Simulation summary

GeIn2S2Te2 (space group Imm2), on the lattice of GeSb2S2Te2
functional: r2SCAN meta-GGA
average nearest-neighbor distance ⟨dNN⟩: 2.588 angstrom
average nearest-neighbor distance at the 6-coordinate In site: 2.924 angstrom

Y2Ga3Al2N7 (space group R3m), on the lattice of Y2Sc3Al2N7
functional: DFT (PBEsol)
average nearest-neighbor distance ⟨dNN⟩: 2.208 angstrom
average nearest-neighbor distance at the 6-coordinate Ga site: 2.211 angstrom

TiMoSi4 (space group F222), +4.5% uniaxial strain along [001], other dimensions held
functional: DFT (PBE)
average nearest-neighbor distance ⟨dNN⟩: 2.584 angstrom
minimum distance from Ti to its nearest neighbors: 2.634 angstrom
maximum distance from Ti to its first-shell neighbors: 3.266 angstrom

rock-salt HfN (space group Fm-3m)
functional: DFT (PBEsol)
remark: doubtful
average nearest-neighbor distance ⟨dNN⟩: 2.253 angstrom
average nearest-neighbor distance at the 6-coordinate Hf site: 2.253 angstrom

HfGeZrTiO8 (space group I-4), +2.4% biaxial strain in the (001) plane, other dimensions held
functional: r2SCAN meta-GGA
average nearest-neighbor distance ⟨dNN⟩: 1.893 angstrom
minimum distance from Ti to its nearest neighbors: 1.878 angstrom
maximum distance from Ti to its first-shell neighbors: 1.878 angstrom

ScTaP2Cl2 (space group R-3m), on the lattice of GdTaP2Cl2
functional: DFT (PBE)
average nearest-neighbor distance ⟨dNN⟩: 2.610 angstrom
average nearest-neighbor distance at the 8-coordinate Sc site: 2.961 angstrom

hafnium tetrachloride (HfCl4) (space group P2/c), +1% uniaxial strain along [001], other dimensions held
functional: PBE+D3(BJ)
average nearest-neighbor distance ⟨dNN⟩: 2.386 angstrom
minimum distance from Cl to its nearest neighbors: 2.317 angstrom
maximum distance from Cl to its first-shell neighbors: 2.647 angstrom

layered perovskite distrontium ruthenate, +1.6% biaxial strain in the (001) plane, other dimensions held
functional: DFT (PBE)
average nearest-neighbor distance ⟨dNN⟩: 2.146 angstrom
minimum distance from Sr to its nearest neighbors: 2.467 angstrom
maximum distance from Sr to its first-shell neighbors: 2.795 angstrom

Hf3S4Se2, freestanding sheet, +1% uniaxial strain in its plane, at right angles to a shortest lattice vector, other dimensions held
functional: DFT (PBE)
average nearest-neighbor distance ⟨dNN⟩: 2.577 angstrom
thickness d from the bottommost to the topmost atom: 3.278 angstrom
minimum distance from Hf to its nearest neighbors: 2.538 angstrom
maximum distance from Hf to its first-shell neighbors: 2.695 angstrom

ordered Hg0.25Zn0.75S (space group P3m1), +1.12% shear strain between [1-100] and [11-20]
functional: r2SCAN meta-GGA
average nearest-neighbor distance ⟨dNN⟩: 2.353 angstrom
minimum distance from Zn to its nearest neighbors: 2.313 angstrom
maximum distance from Zn to its first-shell neighbors: 2.370 angstrom

gallium telluride (GaTe), freestanding sheet
functional: r2SCAN meta-GGA
average nearest-neighbor distance ⟨dNN⟩: 2.554 angstrom
thickness d from the bottommost to the topmost atom: 4.952 angstrom
lattice parameter a: 4.085 angstrom
average nearest-neighbor distance at the 3-coordinate Te site: 2.673 angstrom

ordered W0.25Mo0.75Te2 (space group Imm2), +1% uniaxial strain along [100], other dimensions held
functional: rev-vdW-DF2
average nearest-neighbor distance ⟨dNN⟩: 2.732 angstrom
minimum distance from W to its nearest neighbors: 2.733 angstrom
maximum distance from W to its first-shell neighbors: 2.741 angstrom

CaScGa8 (space group C2/m), +1.5% shear strain between [001] and [010]
functional: DFT (PBEsol)
average nearest-neighbor distance ⟨dNN⟩: 2.614 angstrom
minimum distance from Ca to its nearest neighbors: 3.122 angstrom
maximum distance from Ca to its first-shell neighbors: 3.960 angstrom

YScSi2O7 (space group C2), +1.8% shear strain between [010] and [100]
functional: DFT (PBEsol)
average nearest-neighbor distance ⟨dNN⟩: 1.734 angstrom
minimum distance from Sc to its nearest neighbors: 2.085 angstrom
maximum distance from Sc to its first-shell neighbors: 2.144 angstrom

BiSbTe3, sheet
functional: DFT (PBE)
average nearest-neighbor distance ⟨dNN⟩: 3.081 angstrom
thickness d from the bottommost to the topmost atom: 7.492 angstrom
lattice parameter a: 4.372 angstrom
average first-shell bond length around the Te site: 3.146 angstrom

willemite-II silicon nitride, +2% uniaxial strain along [001], other dimensions held
functional: DFT (PBE)
average nearest-neighbor distance ⟨dNN⟩: 1.765 angstrom
minimum distance from N to its nearest neighbors: 1.765 angstrom
maximum distance from N to its first-shell neighbors: 1.768 angstrom